According to r2SCAN+rVV10, a top Cu atom (originally bonded to 4 Cl) carrying 2 hfac (the surface has 2 Cl fewer) on CuCl2(001) surface (A = 1.67 nm² per surface cell) (remark: a lower magnetic state may exist; its electronic state is in doubt) has a Bader charge of the Cu atom of 1.26 e, a total ligand charge by Bader partitioning of -1.25 e, a displacement of the Cu atom away from the surface of 4.14 Å and a number of bonds still linking the Cu atom to the surface of 0.0.